| Crystal | Symmetry | System | Theory | Remark | Formation energy E_f [eV] |
|---|---|---|---|---|---|
| YNi₃AlB | P6/mmm | neutral interstitial C (Cᵢ), 36-atom cell, μ_i = μ_i(pure element) | r²SCAN | - | 1.9 |
| La₂VIr₄Si₃ | P4̄m2 | neutral Ir vacancy (Vac_Ir) (site 2 of 3), 30-atom cell, μ_i = μ_i(pure element) | r²SCAN | - | 2.7 |
| PtAg5 | P4/mmm | neutral Ag vacancy (site 3 of 3), 24-atom cell, Pt-rich | PBEsol | - | 1.3 |
| Fe₅Co₃B₄ | Cm | neutral B vacancy (V_B) (next to 2 B, 1 Co and 7 Fe), 36-atom cell, μ_i = μ_i(pure element) | r²SCAN | - | 1.4 |
| Zr₃Co₂In₃ | P31m | neutral Co vacancy (V_Co), 24-atom cell, μ_i = μ_i(pure element) | r²SCAN+rVV10 | - | 0.9 |
| TiNb₂WAl₁₂ | Cmm2 | neutral Nb vacancy (V_Nb) (site 2 of 2), 48-atom cell, μ_i = μ_i(pure element) | LDA | doubtful: it includes the strain energy of another functional's geometry | 2.6 |
| Ti₂Nb₂Ge₇Si | C2 | neutral antisite Ge on the Nb sublattice (Ge_Nb) (next to 9 Ge and 1 Si), 24-atom cell, μ_i = μ_i(pure element) | LDA | doubtful: it includes the strain energy of another functional's geometry | 3.4 |
| ZnIn₂GeO₆ | C2/m | neutral antisite Ge on the In sublattice (Ge_In), 40-atom cell, μ_i = μ_i(pure element) | HSE06 | doubtful: it includes the strain energy of another functional's geometry | 1.7 |
| NbRhPtZn | I4̄m2 | neutral interstitial H (Hᵢ), 32-atom cell, μ_i = μ_i(pure element) | WC | doubtful: it includes the strain energy of another functional's geometry | 0.3 |
| Y₄O | Pm3̄m | neutral Y vacancy (V_Y) (14-fold site), supercell size: 35 atoms, chemical potential limit: Y-rich | LDA | doubtful: it includes the strain energy of another functional's geometry | 2.3 |
| Cd₆HgS₅Se₂ | R3m | neutral S vacancy (V_S) (site 5 of 5), 42-atom cell, μ_i = μ_i(pure element) | r²SCAN | - | 3.1 |
| ZnInF₅ | C2/c | neutral In vacancy (V_In), 28-atom cell, μ_i = μ_i(pure element) | r²SCAN+D3(BJ) | - | 13.0 |
| NaAcFeH6 | P3m1 | neutral H vacancy (site 1 of 2), 27-atom cell, from the pure elements | HSE06 | doubtful: it includes the strain energy of another functional's geometry | 1.4 |
| ZnAl₄O₇ | C2/c | neutral Al vacancy (V_Al) (site 2 of 2), 48-atom cell, μ_i = μ_i(pure element) | TM | doubtful: it includes the strain energy of another functional's geometry | 12.2 |
| Ca3Ag4Al7 | P-1 | neutral Ag vacancy (6-fold site), 28-atom cell, from the pure elements | SevenNet-l3i5 (machine-learned potential) | - | 0.9 |
| Sr₂OsO₆ | P3̄ | neutral O self-interstitial (Oᵢ), 27-atom cell, μ_i = μ_i(pure element) | TM | doubtful: it includes the strain energy of another functional's geometry | 1.2 |